BAlN2 (space group P-4m2, no. 115), Si_Al, ε_biaxial = -1%, strain plane (001) in the ordered-cell basis, doping level 1/8 by WC (remark: doubtful: it includes the strain energy of another functional's geometry) -> substitution energy 1.82 eV
ordered Ga0.5Al1.5O3 (space group P1, no. 1), Si_Al (site 2 of 3), 1/9 substitution by PET-MAD-S 1.6 (machine-learned potential) -> substitution energy 2.61 eV
ordered Hf0.5Ti0.5Te2 (space group P-3m1, no. 164), Ta_Hf, 1/4 substitution by r2SCAN+rVV10 -> substitution energy 1.80 eV
sulvanite-type Cu3VSe4, Pb_Cu, 1/12 substitution by PET-OMat-S (machine-learned potential) -> substitution energy 1.22 eV
AlVC2 (space group P3m1, no. 156), W_V (5-fold site), ε_biaxial = +2%, strain plane (0001) in the ordered-cell basis, doping level 1/8 by DFT-PBE (remark: doubtful: it includes the strain energy of another functional's geometry) -> substitution energy 0.31 eV
ordered Ge0.625Si0.375 (space group Pmm2, no. 25), As_Ge (next to 4 Ge), 1/20 substitution by DFT-PBEsol -> substitution energy 0.59 eV
ordered W0.5Mo0.5SeTe (space group P-6m2, no. 187), W-site vanadium, 1/4 substitution by PET-OMAD-S (machine-learned potential) (remark: doubtful: it includes the strain energy of another functional's geometry) -> substitution energy -0.81 eV
ordered GaTe0.5Se0.5 (space group P63mc, no. 186), Ge_Ga (next to 1 Ga and 3 Te), 1/16 substitution by PET-OMat-S+D3(BJ) (machine-learned potential) -> substitution energy 0.84 eV
lautite (CuAsS), Se_S, 1/8 substitution by DFT (LDA) (remark: doubtful: it includes the strain energy of another functional's geometry) -> substitution energy 0.43 eV
ordered Hf0.5Zr0.5C (space group P4/mmm, no. 123), Sc_Zr, 1/8 substitution by PET-OMat-S (machine-learned potential) -> substitution energy 1.02 eV
ordered In0.6Al0.4As0.8Sb0.2 (space group P1, no. 1), Pb_In (site 1 of 3), 1/9 substitution by DFT-PBEsol -> substitution energy 1.16 eV
NbWC (space group P3m1), Mo substituting for W, 1 in 9 by DFT-PBEsol -> substitution energy -0.12 eV
CoNiSi4 (space group R-3m, no. 166), As_Si (4-fold site), 1/16 substitution by DFT-PBE (remark: doubtful: it includes the strain energy of another functional's geometry) -> substitution energy 1.06 eV
Li3Ag3Sn2 (space group Pmm2, no. 25), In_Sn (site 1 of 2), 1/8 substitution by DFT-PBE -> substitution energy 0.22 eV
Ge7Si (space group Pmn21), Sb substituting for Si, 1 in 4 by DFT (r2SCAN) -> substitution energy 0.80 eV
ordered Hf0.25Zr0.75 (space group P63/mmc, no. 194), W_Hf, 1/6 substitution by rev-vdW-DF2 (remark: doubtful: it includes the strain energy of another functional's geometry) -> substitution energy 1.49 eV
AcN (space group P63mc, no. 186), C_N, 1/24 substitution by MACE-MPA-0 (machine-learned potential) -> substitution energy 3.18 eV
VN (space group P63/mmc, no. 194), Al_V, 1/18 substitution by MACE-MPA-0 (machine-learned potential) -> substitution energy 0.02 eV
ordered MoSe0.5Te1.5 (space group P3m1, no. 156), As_Te (site 1 of 3), 1/12 substitution by optB88-vdW (remark: doubtful: it includes the strain energy of another functional's geometry) -> substitution energy 0.65 eV
CaF2-type CoSi2, Pt_Co, 1/8 substitution by PET-OMat-S (machine-learned potential) -> substitution energy -0.06 eV
LiAlS2 (space group R3m, no. 160), Pb_Al, 1/7 substitution by DFT-PBEsol -> substitution energy 2.30 eV
TiNbC2 (space group R-3m), N substituting for C, 1 in 14 by DFT-PBEsol -> substitution energy -1.69 eV
Pd2AuSn2 (space group P3m1), In substituting for Sn (6-fold site), 1 in 12 by DFT-PBEsol -> substitution energy -0.03 eV
LiPd2Sn (space group Fm-3m), Au substituting for Pd, 1 in 16 by DFT-PBEsol (remark: doubtful: it includes the strain energy of another functional's geometry) -> substitution energy 0.66 eV
vacancy-ordered double perovskite Cs2SnCl6, Al_Sn, 1/4 substitution by DFT (LDA) -> substitution energy -0.40 eV
ordered Ga0.5Al0.5P (space group P1, no. 1), Ge_Ga (site 1 of 4), 1/8 substitution by PET-MAD-S 1.6 (machine-learned potential) -> substitution energy 1.06 eV
CdSnSb2 (space group I-42d), Au substituting for Cd, under +0.75% of biaxial strain in the (001) plane, 1 in 8 by PET-MAD-S 1.6+D3(BJ) (machine-learned potential) -> substitution energy 0.62 eV
CsCl-type HfCo, Sc_Hf, 1/16 substitution by PET-OMat-S (machine-learned potential) (remark: not the ground state) -> substitution energy -0.10 eV
WSSe (space group P-3m1, no. 164), P_Se, 1/8 substitution by r2SCAN+D3(BJ) -> substitution energy 1.24 eV
ordered Mg0.375Zn0.625O (space group P3m1, no. 156), Al_Mg (site 1 of 3), 1/9 substitution by DFT-PBEsol -> substitution energy -0.17 eV
MoSeTe (space group P63mc, no. 186), Sb_Se, doped at 1 in 8, biaxially strained by +1% in the (0001) plane by PBE+D3(BJ) -> substitution energy 1.64 eV
bct Sn (space group I4/mmm, no. 139), As_Sn, 1/32 substitution by DFT-PBE (remark: doubtful: it includes the strain energy of another functional's geometry) -> substitution energy -0.12 eV